crystal & system & theory & remark & result \\
\hline
oxygen interstitial close to the amorphous ZrO₂/amorphous Al₂O₃ interface & at a depth of 2.6 Å in amorphous Al₂O₃ from interface 2, bonded to 2 Al + 1 O for q = +2 and to 3 Al for q = -2 & HSE06 & one site in one model; a metastable level; the defect moves or rebonds away from this site; not converged with the cell's size; its depth differs with its charge; this method missed its lab check & (-1/-2) charge transition level above the VBM of amorphous ZrO₂ 1.76 eV; thermodynamic transition level (-1/-2), energy below the conduction band minimum of amorphous ZrO₂ 3.30 eV; (-1/-2) charge transition level above the VBM of amorphous Al₂O₃ 1.45 eV; thermodynamic transition level (-1/-2), energy below the conduction band minimum of amorphous Al₂O₃ 3.99 eV \\
an O vacancy with added N near the interface of amorphous ZrO2 on amorphous SiO2 & 0.3 Å into the amorphous ZrO2 from interface 1 & HISS & one site in one model; a metastable level in HSE06; the passivant doesn't stay bonded at the defect; includes a wider rearrangement of the stack; an unsure charge correction; the same calculation in HSE06 missed its lab check & (+5/+4) charge transition level above the VBM of amorphous ZrO₂ 1.89 eV \\